Calculated properties

Q: What does PBEsol on rescaled r2SCAN geometries give for a free-standing 1.75 nm thick (100) film of CoSi (P2₁3, #198) (32 atomic layers, both surfaces ending in Co/Si, truncated 0.87 Å above the next Co/Si layer, ordered top-side H adsorbate layer, 5.2 × 10¹⁴ atoms/cm²) (remark: functionals differ widely on its moments)?
A: The maximum atomic magnetic moment is 0.52 μB, the minimum local magnetic moment (negative if antiparallel to the largest) is -0.04 μB and the net magnetic moment per 33-atom cell (sum of atomic moments) is 0.47 μB.

Q: What does r2SCAN+rVV10 give for the etch step (*Ge)(*GeH)GeBr2 + HBr(g) → (*Ge)GeBr3 + *GeH2 (HBr breaking the Ge-Ge chain bond; once the site has reacted with 1 HBr) on Ge(110), with one H on each top Ge atom (1.36 nm² cell) (remark: its k-points omit Γ, so the gap may be too wide)?
A: The highest occupied level of the slab relative to the vacuum level before reaction is -5.39 eV and the LUMO level of the slab before the etch step (E_vac = 0) is -3.94 eV.

Task: estimate the B2GP-PLYP-D3(BJ)//ωB97X-D3(BJ) result for the gas-phase ion-pair formation e⁻ + NbCl4(NHtBu) → NbCl4⁻ + NHtBu⁺ (rearranged) + e⁻ (remark: not checked against measurements).
Answer: reaction threshold energy from thermochemistry at 0 K 5.31 eV

Q: What does HSE06 on r2SCAN+rVV10 geometries give for the polar Pca2₁ phase of ZrO₂ with 12.5 cat.% Sc and compensating vacancies on 3.12% of O sites (0% biaxially strained (001) film, disorder represented by a single Zr₂₈Sc₄O₆₂ SQS, concerted polarization flip via Pbcm as the oxygens pass between cations from one side of their plane to the other) (remark: not checked against measurements)?
A: The ΔEsw (switching barrier) is 192.5 meV per formula unit.

Task: estimate the HSE06 result for a Pd atom occupying an Al lattice site in wurtzite AlN (P6₃mc, #186) (charge 0, spin 3/2, about C3v symmetry, nucleus: N with 4 Al at 1.88 to 1.90 Å, 4.8 Å from the atom with the most spin, mean of 6 alike).
Answer: ¹⁴N isotropic hyperfine coupling constant 0.71 MHz, dipolar hyperfine coupling T of ¹⁴N (A∥ = A_iso + 2T) 0.31 MHz, ¹⁴N NQCC -0.14 MHz, asymmetry of the EFG tensor 0.23, integrated spin magnetization in the atom's Voronoi volume 0.014 electrons and local s-channel spin population (PAW-sphere projection) 0.001 electrons

Q: What does HSE06 give for a silicon dangling bond back-bonded to three N atoms with an F atom added, near the interface of Si₃N₄ on GaN(11̄00) (in the amorphous Si₃N₄, 4.5 Å away from interface 1) (remark: one site in one model; the site was built around H, so may be tight; a lower structure may be missing; not checked against measurements)?
A: The binding energy of F relative to a free F atom (positive if bound), charge state 0 before and after binding is 6.08 eV, the binding energy (BE) relative to gas-phase atomic F (EF − E_VBM = 0 in GaN, positive means bound) is 2.84 eV, the binding energy with respect to free atomic fluorine for a mid-gap Fermi level in GaN (positive means favourable) is 4.45 eV and the Eb vs. free F atom (EF = Ec of GaN, > 0 if bound) is 6.05 eV.

Task: estimate the HSE06 ΔSCF on r2SCAN geometries result for the O atom (of those within 4 Å) whose 1s level changes most at an O vacancy holding one H (charge +1) in amorphous Ga-Zn oxide (Ga:Zn = 1:1) (remark: not checked against measurements; a learned potential made the glass; without the cell's charged background, about 0.2 eV higher per unit of positive charge; some sites include a lasting rearrangement of the glass).
Answer: O 1s core-level binding energy shift relative to the O average in the defect-free film, averaged over the 4 sites bonded to 1 Ga and 2 Zn -0.14 eV

Q: What does r2SCAN give for interstitial H at the (-111) twin boundary in monoclinic HfO2 (most stable interstitial site, charge -1, one solute atom per 1.32 nm²) (remark: not checked against measurements; no finite-size charge correction; the two grains differ in potential)?
A: The segregation energy, E_seg, with the solute at an interstitial site in bulk HfO₂ as reference (negative for attraction) is -1.62 eV.